As1 Ga1 In1 P1 (R3m, rhombohedral), (11-20)-oriented surface, 4.1 Å thick layer | PBE | ionization potential (IP) 5.33 eV
Nb2CN (R-3m), neutral N vacancy, 28-atom cell | PBEsol | density of electronic states g(E) within roughly 0.4 eV on either side of the Fermi level 0.344 states/eV per atom
S3 Se1 W2 (Pmn21, orthorhombic) | HSE06 | computed lowest direct bandgap 1.877 eV
S2 Se2 Sn1 Zr1 (P3m1, trigonal), gallium substitutional on tin (Ga_Sn), substituted fraction x = 1/4 | PBE+D3(BJ) (remark: doubtful) | net magnetic moment of the simulation cell (spin only) 0.156 μB | highest spin moment of any atom 0.023 μB
Pd1 Pt1 Se4 (P21/c, monoclinic), (0 1 0)-oriented surface, 5.9 Å thick layer | PBEsol | mean nearest-neighbour distance 2.377 Å | z_max − z_min of the slab's atomic positions 4.667 Å | shortest nearest-neighbor distance 2.373 Å
orthorhombic calcium chloride (Pnnm, orthorhombic), (0 1 0)-oriented surface, 12.8 Å thick layer | PBEsol | ionization potential (IP) 7.84 eV
TaAsCl (R3m), sheet, 2 layers | PBE+D3(BJ) | mean nearest-neighbour distance 2.588 Å | thickness between the outermost atoms 10.80 Å | mean interlayer d-spacing 6.965 Å
Al2 Ga1 In1 O6 (R3, rhombohedral) | PBEsol (remark: doubtful: it includes the strain energy of another functional's geometry) | formation enthalpy -2.39 eV atom⁻¹